Calculated properties

single C adatom on monolayer MoSe2 / HSE06//r2SCAN+rVV10 (remark: the same calculation in r2SCAN+rVV10 missed its lab check on barriers; the adatom is metastable, as it's lower once it enters or rearranges the surface; it may sink or react before it hops) / hopping diffusion barrier in the easiest direction: 2.309 eV
a single Ge adatom on Zr(0001) / RPBE (remark: the same calculation in r2SCAN+rVV10 missed its lab check on barriers; the program warned about an electronic state; the slab's magnetism may be an artefact) / hopping diffusion barrier in the easiest direction: 0.098 eV
single Ni adatom on Ni(111) at +3% biaxial strain / RPBE (remark: not checked against measurements) / hopping diffusion barrier in the easiest direction: 0.095 eV
a single Au adatom on TiN(111), with a full layer of F in the places of the next N / RPBE (remark: the same calculation in r2SCAN+rVV10 missed its lab check on barriers; the search for paths was incomplete; the adatom is metastable, as it's lower once it enters or rearranges the surface; an idealized termination) / hopping diffusion barrier in the easiest direction: 0.001 eV
a single Sb adatom on Si(111), with one H on each top Si atom / rev-vdW-DF2 (remark: the same calculation in r2SCAN+rVV10 missed its lab check on barriers; the search for paths was incomplete; it has partly or wholly broken a bond of the surface) / hopping diffusion barrier in the easiest direction: 1.507 eV
single W adatom on Mo(110) with Ti in a quarter of its top layer / r2SCAN+rVV10 (remark: not checked against measurements; the added element's arrangement is assumed) / hopping diffusion barrier in the easiest direction: 1.349 eV
Si adatom on bare RuO2(110) / rev-vdW-DF2 (remark: the same calculation in r2SCAN+rVV10 missed its lab check on barriers) / hopping diffusion barrier in the easiest direction: 0.508 eV / hopping diffusion barrier in the second easiest direction: 1.346 eV
one Mn adatom on the Al(111) surface biaxially compressed by 3% / GGA-PBEsol (remark: not checked against measurements) / hopping diffusion barrier in the easiest direction: 0.034 eV
Ti adatom on bare ZrN(100) / rev-vdW-DF2 (remark: the same calculation in r2SCAN+rVV10 missed its lab check on barriers; the program warned about an electronic state) / hopping diffusion barrier in the easiest direction: 0.879 eV
single Co atom adsorbed on the pristine β-Si3N4(0001) surface / rev-vdW-DF2 (remark: the same calculation in r2SCAN+rVV10 missed its lab check on barriers; the adatom is metastable, as it's lower once it enters or rearranges the surface; the surface is metastable, as it has a lower form) / hopping diffusion barrier in the easiest direction: 1.479 eV
single N atom adsorbed on Pt(100) / r2SCAN+rVV10 (remark: this method missed its lab check on barriers) / hopping diffusion barrier in the easiest direction: 0.325 eV
a single Ga adatom on Ru(0001), with a full layer of H in fcc hollows / rev-vdW-DF2 (remark: the same calculation in r2SCAN+rVV10 missed its lab check on barriers) / hopping diffusion barrier in the easiest direction: 0.068 eV
a single Ta adatom on Cu(110) under 3% of biaxial compression / RPBE (remark: not checked against measurements; the adatom is metastable, as it's lower once it enters or rearranges the surface; the adatom is partly embedded, or the surface buckles under it) / hopping diffusion barrier in the easiest direction: 0.409 eV / hopping diffusion barrier in the second easiest direction: 2.492 eV / barrier for exchange with a surface atom: 0.215 eV
lone tungsten adatom on a pseudomorphic Mo monolayer film on Ta(110) / GGA-PBEsol (remark: not checked against measurements; the added element's arrangement is assumed) / hopping diffusion barrier in the easiest direction: 0.783 eV / barrier for exchange with a surface atom: 1.055 eV
single Pd atom adsorbed on the pristine β-Mo2N(001) surface / rev-vdW-DF2 (remark: the same calculation in r2SCAN+rVV10 missed its lab check on barriers) / hopping diffusion barrier in the easiest direction: 1.315 eV / hopping diffusion barrier in the second easiest direction: 1.334 eV
single Rh adatom on monolayer WS2 / HSE06//r2SCAN+rVV10 (remark: the same calculation in r2SCAN+rVV10 missed its lab check on barriers) / hopping diffusion barrier in the easiest direction: 0.635 eV